Computed values

crystal & space group & case & functional & remark & surface energy [J/m²] \\
\hline
ZrVC2 & R-3m & (11-20) surface, 9.3 Å film & LDA & doubtful: it includes the strain energy of another functional's geometry & 3.27 \\